- reaction Al(CH3)2* + CuCl* → Al(CH3)2Cl* + Cu* on Cu(111): harmonic transition-state theory on r2SCAN+rVV10//rev-vdW-DF2 (remark: the same calculation in rev-vdW-DF2 missed its lab check on barriers; the path may rise further; only an estimate, as no saddle converged) log10 of the reverse rate constant in s⁻¹ at 300 °C, per site at unit coverages 12.8
- elementary step *RuOF4 + *BH2 → *RuOF3 + *BH2F on the Ru(0001) surface: harmonic transition-state theory on optB88-vdW//rev-vdW-DF2 (remark: the same calculation in rev-vdW-DF2 missed its lab check on barriers; a bond is so stretched that an adsorbate may be little more than its pieces) log10 of the reverse rate constant in s⁻¹ at 300 °C, per site at unit coverages -5.2
- SiN* dissociation to N* and Si* on CoSi(100) with mixed Co/Si termination: harmonic transition-state theory on r2SCAN+rVV10//rev-vdW-DF2 (remark: the same calculation in rev-vdW-DF2 missed its lab check on barriers; the energy of spin polarization is rev-vdW-DF2's; the saddle has no imaginary mode on a rigid slab; the slab's lower magnetic state isn't used) log10 of the reverse rate constant in s⁻¹ at 300 °C, per site at unit coverages 8.0
- H-loss step CH2NC* → CHNC* + H* on the ScSi(010) slab (Sc/Si-terminated, bulk cell edges c < a < b): harmonic transition-state theory on r2SCAN+rVV10//rev-vdW-DF2 (remark: the same calculation in rev-vdW-DF2 missed its lab check on barriers; the program warned about an electronic state) log10 of the reverse rate constant in s⁻¹ at 300 °C, per site at unit coverages 5.7
- the reaction Mo((CH3)3CN)N* → MoN* + (CH3)3CN* on Mo/N-terminated β-Mo2N(001): harmonic transition-state theory on rev-vdW-DF2 (remark: this method missed its lab check on barriers) log10 of the reverse rate constant in s⁻¹ at 300 °C, per site at unit coverages 8.1
- AlH2(Me-amd)* decomposition to AlH2* and Me-amd* over Al/Sc-terminated Al3Sc(111), Me-amd: N,N'-dimethylacetamidinate: harmonic transition-state theory on RPBE//rev-vdW-DF2 (remark: DFT didn't follow the whole path) log10 of the reverse rate constant in s⁻¹ at 300 °C, per site at unit coverages 7.5, reactive sticking coefficient at 300 °C (log10) -11.1
- bond-breaking step CH3OH* → CH2OH* + H* on fluorine-precovered molybdenum (110), 10.7 F nm⁻², 1.12 nm² cell: harmonic transition-state theory on optB88-vdW//rev-vdW-DF2 (remark: the same calculation in rev-vdW-DF2 missed its lab check on clean surfaces' barriers; the layer rearranges into a higher form than its reference, and a lower one may exist; the layer has a lower arrangement that the search missed; the barrier may be too high, as the path starts above the reactants' lowest state; counts from the reactant's rearranged layer; the top may be too high, as its layer is in a higher form than the reactant's) log10 of the reverse rate constant in s⁻¹ at 300 °C, per site at unit coverages 3.4
- reaction N2* → 2 N* on Al-terminated θ-CuAl2(001): harmonic transition-state theory on rev-vdW-DF2 (remark: this method missed its lab check on barriers) log10 of the reverse rate constant in s⁻¹ at 300 °C, per site at unit coverages -15.0, reactive sticking coefficient at 300 °C (log10) -5.7
- bond-breaking step that turns adsorbed SiCl2N(CH3)2 into adsorbed SiClN(CH3)2 plus chlorine adatom on Ni/Si-terminated NiSi(111): harmonic transition-state theory on rev-vdW-DF2 (remark: this method missed its lab check on barriers; the surface itself rearranges) log10 of the reverse rate constant in s⁻¹ at 300 °C, per site at unit coverages 0.5
- SiH2Cl2* decomposition to SiH2Cl* + Cl* on the Si termination of C49-TiSi2(021) in the a < c < b cell setting: harmonic transition-state theory on RPBE//rev-vdW-DF2 (remark: DFT didn't follow the whole path) log10 of the reverse rate constant in s⁻¹ at 300 °C, per site at unit coverages -1.4, reactive sticking coefficient at 300 °C (log10) -12.9
- reaction SiH3CH3* → SiH2CH3* + H* on Si-terminated ZrSi2(021) (axes c < a < b): harmonic transition-state theory on RPBE//rev-vdW-DF2 (remark: DFT didn't follow the whole path) log10 of the reverse rate constant in s⁻¹ at 300 °C, per site at unit coverages 0.1, reactive sticking coefficient at 300 °C (log10) -7.3
- loss of N(CH3)3 from surface-bound AlH3(N(CH3)3), giving AlH3* + N(CH3)3*, on Al/Ir-terminated IrAl(110): harmonic transition-state theory on rev-vdW-DF2 (remark: this method missed its lab check on barriers; a bond is so stretched that an adsorbate may be little more than its pieces; it probably has a faster way to split) log10 of the reverse rate constant in s⁻¹ at 300 °C, per site at unit coverages 7.9
- elementary step BHF2* + * → BF2* + H* on Rh(111): harmonic transition-state theory on r2SCAN+rVV10//rev-vdW-DF2 (remark: the same calculation in rev-vdW-DF2 missed its lab check on barriers; no saddle, as the path falls straight to the products; the slab's lower magnetic state isn't used; a reactant or product has no intact minimum) log10 of the reverse rate constant in s⁻¹ at 300 °C, per site at unit coverages 3.8
- NbBr* + H* → Nb* + HBr* on an Si-terminated NbSi2(10-12) slab: harmonic transition-state theory on optB88-vdW//rev-vdW-DF2 (remark: the same calculation in rev-vdW-DF2 missed its lab check on barriers; the surface itself rearranges; only an estimate, as no saddle converged) log10 of the reverse rate constant in s⁻¹ at 300 °C, per site at unit coverages 12.9
- decomposition of adsorbed SiBr2N(CH3)2 to adsorbed SiBrN(CH3)2 and adsorbed Br on the silicon-terminated (10-11) face of hexagonal MoSi2: harmonic transition-state theory on optB88-vdW//rev-vdW-DF2 (remark: the same calculation in rev-vdW-DF2 missed its lab check on barriers; the surface itself rearranges) log10 of the reverse rate constant in s⁻¹ at 300 °C, per site at unit coverages 5.5
- surface reaction Ti(CH3)Cl2* + AlH3Cl* → TiH(CH3)Cl2* + AlH2Cl* on the Al-terminated γ-TiAl(110) surface: harmonic transition-state theory on r2SCAN+rVV10//rev-vdW-DF2 (remark: the same calculation in rev-vdW-DF2 missed its lab check on barriers; a bond is so stretched that an adsorbate may be little more than its pieces; no saddle, as the path falls straight to the products; the slab's lower magnetic state isn't used) log10 of the reverse rate constant in s⁻¹ at 300 °C, per site at unit coverages 10.8
- Ti(NH3)Cl3* → TiCl3* + NH3* on N/Ti-terminated TiN(100): harmonic transition-state theory on optB88-vdW//rev-vdW-DF2 (remark: the same calculation in rev-vdW-DF2 missed its lab check on barriers; a lower minimum than the products' lies just after the saddle) log10 of the reverse rate constant in s⁻¹ at 300 °C, per site at unit coverages 9.4
- SiI3N(C(CH3)(NCH(CH3)2))(CH(CH3)2)* dissociation to SiI3* + iPr-MeAMD* over the nickel-terminated (100) facet of δ-Ni2Si (lattice constants b < a < c), iPr-amd: N,N'-diisopropylacetamidinate: harmonic transition-state theory on RPBE//rev-vdW-DF2 (remark: the path may rise further; only an estimate, as no saddle converged; further bonds break past the saddle) log10 of the reverse rate constant in s⁻¹ at 300 °C, per site at unit coverages -6.9, reactive sticking coefficient at 300 °C (log10) -13.5
- Pt(CH3)2(ads) → Pt(CH2)(CH3)(ads) + H(ads) on Si-terminated PtSi(011) (axes b < a < c): harmonic transition-state theory on RPBE//rev-vdW-DF2 log10 of the reverse rate constant in s⁻¹ at 300 °C, per site at unit coverages -3.0
- elementary step Si2H6* → 2SiH3* on CoSi2(110) (Co/Si-terminated): harmonic transition-state theory on r2SCAN+rVV10//rev-vdW-DF2 (remark: the same calculation in rev-vdW-DF2 missed its lab check on barriers; it probably has a faster way to split; no saddle was found on the path; a reactant or product has no intact minimum) log10 of the reverse rate constant in s⁻¹ at 300 °C, per site at unit coverages -4.2
- the reaction W(CH3)2* → W(CH3)* + CH3* on Si-terminated tetragonal WSi2(112): harmonic transition-state theory on r2SCAN+rVV10//rev-vdW-DF2 (remark: the same calculation in rev-vdW-DF2 missed its lab check on barriers; no saddle, as the path falls straight to the products) log10 of the reverse rate constant in s⁻¹ at 300 °C, per site at unit coverages 6.8
- TaCl5 + AlCl3 → AlCl4 + TaCl4 reaction with all species adsorbed on Al-terminated Al3Ta(110): harmonic transition-state theory on rev-vdW-DF2 (remark: this method missed its lab check on barriers; the program warned about an electronic state; close to its periodic image, so may depend on the cell's size; the barrier may be too low, as DFT didn't follow the whole path) log10 of the reverse rate constant in s⁻¹ at 300 °C, per site at unit coverages -0.2
- the reaction AlH2F* → AlHF* + H* on Al/Rh-terminated RhAl(110): harmonic transition-state theory on RPBE//rev-vdW-DF2 (remark: a bond is so stretched that an adsorbate may be little more than its pieces) log10 of the reverse rate constant in s⁻¹ at 300 °C, per site at unit coverages 11.9
- SiBrI3(a) → SiBrI2(a) + I(a) on the Si-terminated (10-12) face of TaSi2: harmonic transition-state theory on rev-vdW-DF2 (remark: this method missed its lab check on barriers; the surface itself rearranges) log10 of the reverse rate constant in s⁻¹ at 300 °C, per site at unit coverages -3.5